DFT results

* TiGaAl (I4_1/amd), (0 0 1) surface, 12.0 Å film: r2SCAN+SOC surface energy σ 1.75 J/m²
* Au5Ag2In3 (C2/c), (0 0 1) surface, 10.3 Å film: MACE-MPA-0 (machine-learned potential) surface energy σ 0.63 J/m²
* In3AlAs2Sb2 (P3m1), (11-20) surface, 10.9 Å film: DFT-r2SCAN surface energy σ 0.34 J/m²
* BaAgSbSe3 (P21/m), (010) surface, 4.2 Å film: HISS+SOC (remark: doubtful: it includes the strain energy of another functional's geometry) surface energy σ 0.32 J/m²
* BaRu2O8 (C2/m), (110) surface, 4.7 Å film: DFT (LDA) (remark: doubtful: it includes the strain energy of another functional's geometry) surface energy σ 0.23 J/m²
* Ta4WC5 (I4/mmm), (110) surface, 8.8 Å film: r2SCAN+SOC (remark: doubtful: it includes the strain energy of another functional's geometry) surface energy σ 1.53 J/m²
* Na2TlPO4 (I-42m), (1 0 0) surface, 11.2 Å film: r2SCAN+D3(BJ) surface energy σ 0.71 J/m²
* FePd6Au5 (Cmmm), (0 1 0) surface, 11.9 Å film: DFT-r2SCAN surface energy σ 1.33 J/m²
* CrNi2 (I4/mmm), (0 0 1) surface, 21.3 Å film: r2SCAN+rVV10 (remark: doubtful: it includes the strain energy of another functional's geometry) surface energy σ 2.80 J/m²
* BaSr2Pd (Cmcm), (0 0 1) surface, 15.5 Å film: DFT-r2SCAN surface energy σ 0.35 J/m²
* SrCa3Ge2 (Pmc2_1), (1 1 0) surface, 12.8 Å film: WC (remark: doubtful: it includes the strain energy of another functional's geometry) surface energy σ 0.86 J/m²
* TaW3Mo8 (Immm), (0 0 1) surface, 9.4 Å film: EAM (force field) surface energy σ 2.35 J/m²
* KGeF2Cl (P21/m), (010) surface, 5.9 Å film: DFT-r2SCAN surface energy σ 0.15 J/m²
* KNa2P (Pmmn), (1 0 0) surface, 4.9 Å film: PBEsol+D3(BJ) (remark: doubtful: it includes the strain energy of another functional's geometry) surface energy σ 0.57 J/m²
* ScInZnSe3 (P2_1/m), (0 1 0) surface, 7.7 Å film: WC (remark: doubtful: it includes the strain energy of another functional's geometry) surface energy σ 0.49 J/m²
* ScAuIn (P-6m2), (11-20) surface, 9.3 Å film: DFT-HSE06 (remark: doubtful: it includes the strain energy of another functional's geometry) surface energy σ 1.23 J/m²
* YScAu2Ga2 (P-3m1), (11-20) surface, 8.8 Å film: optB86b-vdW (remark: doubtful: it includes the strain energy of another functional's geometry) surface energy σ 1.60 J/m²
* VPd3 (P6_3/mmc), (0001) surface, 4.4 Å film: MEAM (force field) surface energy σ 1.76 J/m²
* Cs2AgAuCl2Br4 (I4/mmm), (1 0 0) surface, 3.8 Å film: DFT-PBEsol surface energy σ 0.16 J/m²
* Ba8Au2P (C2/m), (010) surface, 9.9 Å film: DFT-r2SCAN surface energy σ 0.33 J/m²
* ScTaO4 (P21), (001) surface, 10.3 Å film: DFT-PBEsol surface energy σ 1.77 J/m²
* Pd2Au2Bi (P4/mbm), (1 0 0) surface, 10.8 Å film: DFT-r2SCAN surface energy σ 0.99 J/m²
* Sc5Pd4Zn (P4/mmm), (1 1 0) surface, 6.9 Å film: PET-OMat-S (machine-learned potential) surface energy σ 1.14 J/m²
* Pd4Au3Al (I4/mmm), (1 0 0) surface, 4.1 Å film: DFT-HSE06 (remark: doubtful: it includes the strain energy of another functional's geometry) surface energy σ 1.23 J/m²
* Rh2Sn3 (P6_3/mmc), (11-20) surface, 4.2 Å film: DFT-HSE06 (remark: doubtful: it includes the strain energy of another functional's geometry) surface energy σ 1.14 J/m²
* In4P2AsSb (P3m1), (11-20) surface, 6.4 Å film: r2SCAN+SOC (remark: doubtful: it includes the strain energy of another functional's geometry) surface energy σ 0.52 J/m²
* Fe2GeO5 (Cmcm), (0 1 0) surface, 9.8 Å film: MACE-MPA-0 (machine-learned potential) surface energy σ 0.92 J/m²
* LaIrAl3 (I4mm), (100) surface, 10.7 Å film: BLYP (remark: doubtful: it includes the strain energy of another functional's geometry) surface energy σ 0.94 J/m²
* HfTiTaPd (P4mm), (1 1 0) surface, 4.6 Å film: DFT (LDA) (remark: doubtful: it includes the strain energy of another functional's geometry) surface energy σ 2.31 J/m²
* Hf4CoAg (P4/mmm), (1 0 1) surface, 9.1 Å film: DFT-PBEsol surface energy σ 2.18 J/m²
* RbCa2Cl5 (Immm), (1 0 0) surface, 8.4 Å film: DFT-r2SCAN surface energy σ 0.26 J/m²
* MgLaPt (P4/nmm), (1 0 0) surface, 6.3 Å film: DFT-HSE06 (remark: doubtful: it includes the strain energy of another functional's geometry) surface energy σ 0.98 J/m²